Crystal  Symmetry  Method  Formation energy from the elements [eV atom⁻¹]
CoRh<sub>2</sub>Te<sub>6</sub>  C2/m  r²SCAN+rVV10  -0.3
BaPd<sub>5</sub>As<sub>3</sub>  Cmcm  r2SCAN  -0.7
Y5Ir4In  P4/mmm  r2SCAN  -0.8
Hf4TaC5  I4/m  r2SCAN  -1.0
Sr<sub>2</sub>Fe(PO<sub>4</sub>)<sub>3</sub>  C2/c  r²SCAN+U  -2.5
K<sub>3</sub>SmDy<sub>2</sub>S<sub>6</sub>  C2/m  r²SCAN+rVV10  -2.2
Cd<sub>2</sub>(AsO<sub>4</sub>)F  C2/c  r2SCAN  -1.7
La<sub>2</sub>FeSi  R3m  r²SCAN+rVV10  -0.3
Rb<sub>4</sub>MgPu<sub>3</sub>O<sub>12</sub>  Im-3m  r2SCAN  -2.5
TaRhGa  P6<sub>3</sub>/mmc  r2SCAN  -0.6
YCuIn  P6<sub>3</sub>/mmc  r2SCAN  -0.4
MoNi<sub>14</sub>Ga  P4/mmm  r2SCAN  0.0
C<sub>9</sub>H<sub>12</sub>N<sub>6</sub>O<sub>5</sub>  P-1  r²SCAN+rVV10  -0.4
Cs<sub>2</sub>ZnBr<sub>4</sub> (cesium tetrabromozincate)  P2<sub>1</sub>/m  r²SCAN+rVV10  -1.7
SrMgSi<sub>2</sub>  Pnma  r2SCAN  -0.4
MgZn<sub>3</sub>Al  P2<sub>1</sub>/m  r2SCAN  0.0